First-principles data

triclinic SmLaSiO5 (P-1); r2SCAN (remark: 4f levels left out); calculated VBM–CBM gap: 4.27 eV
monoclinic ZrF4 (P2_1/c); HSE06; calculated VBM–CBM gap: 7.85 eV
Hg7BeSe8 (P-42m); r2SCAN+rVV10; calculated VBM–CBM gap: 0.00 eV
triclinic InCoCuO4 (P-1); r2SCAN+U; calculated VBM–CBM gap: 0.53 eV
AgInAsO5 (P-1); r2SCAN+rVV10; calculated VBM–CBM gap: 1.13 eV
Y2Sc2ZrP3 (Ama2); r2SCAN+rVV10; calculated VBM–CBM gap: 0.00 eV
Ti2O3(SO4) (C2/c); r2SCAN+rVV10; calculated VBM–CBM gap: 2.51 eV
Ni6GeSb (Fm-3m); r2SCAN; calculated VBM–CBM gap: 0.00 eV
Na2RuF6 (P42/mnm); r2SCAN; calculated VBM–CBM gap: 0.77 eV
hexagonal WNb4Ta3Ti2S16 (P-6m2); r2SCAN+rVV10; calculated VBM–CBM gap: 0.00 eV
NbWMn4 (P63mc); r2SCAN; calculated VBM–CBM gap: 0.00 eV
tetragonal MoNbSr2O6 (P4/mcc); HSE06; calculated VBM–CBM gap: 1.23 eV